Computed values

Within r²SCAN, the (1 1 0) surface of tetragonal Pb2Sn2S3Se (space group P4mm, #99) (11.7 Å film) is found to have an electron affinity (EA) of 3.1 eV.

Within HISS, the (100) surface of Cs2Tl3Cl5 (space group C2/m) (13.3 Å film) is found to have an electron affinity (EA) of 1.8 eV.

Within sX-LDA, the (11-20) surface of trigonal La2LuScO6 (space group P3m1, #156) (7.4 Å film) is found to have an electron affinity (EA) of 1.2 eV.

The (110) surface of chalcopyrite CuGaSe2 (space group I-42d) (4.0 Å film) was studied in HSEsol, where its electron affinity (EA) equals 3.5 eV. As measured, CuGaSe2 (I-42d) has an electron affinity of 4 eV.

Within r²SCAN+D3(BJ), a two-dimensional (2D) nanosheet of monoclinic HfPtS4 (space group C2/m, #12) (1 layer) is found to have an electron affinity (EA) of 4.8 eV.

Within HISS, the (1 0 0) surface of avogadrite (potassium tetrafluoroborate) (space group Pnma, #62) (13.0 Å film) is found to have an electron affinity (EA) of 0.4 eV.

The (100) surface of WVO4 (space group Pmn21) (5.6 Å film) was studied in HSE06, where its electron affinity (EA) equals 3.8 eV.

The (1 0 0) surface of orthorhombic InGa2As2Sb (space group Imm2, #44) (4.2 Å film) was studied in PBEsol+D3(BJ), where its electron affinity (EA) equals 3.8 eV.

The (11-20) surface of hexagonal LaSF (lanthanum fluorosulfide) (space group P-6m2, #187) (4.1 Å film) was studied in r²SCAN, where its electron affinity (EA) equals 4.8 eV.

Within HSE06, the (10-10) surface of trigonal ScAgSe2 (space group P-3m1, #164) (13.4 Å film) is found to have an electron affinity (EA) of 4.2 eV.

The (11-20) surface of trigonal Rb2LiRhBr6 (space group P-3m1, #164) (14.5 Å film) was studied in HISS, where its electron affinity (EA) equals 3.9 eV.

The (11-20) surface of trigonal ScAgTe2 (space group P-3m1, #164) (10.4 Å film) was studied in HSE06, where its electron affinity (EA) equals 4.1 eV.

Within HISS+SOC, the (1 0 0) surface of tetragonal K2NaSbO4 (space group I-4, #82) (9.2 Å film) is found to have an electron affinity (EA) of 2.7 eV.

Within PBEsol, the (010) surface of Cd3S2Te (space group Fdd2) (19.2 Å film) is found to have an electron affinity (EA) of 4.6 eV.

Within HSE06, the (1 0 0) surface of orthorhombic Mg2ZnS2Se (space group Cmc2_1, #36) (6.0 Å film) is found to have an electron affinity (EA) of 2.6 eV.

The (10-10) surface of trigonal KRhSe2 (space group P-3m1, #164) (6.6 Å film) was studied in LAK, where its electron affinity (EA) equals 4.0 eV.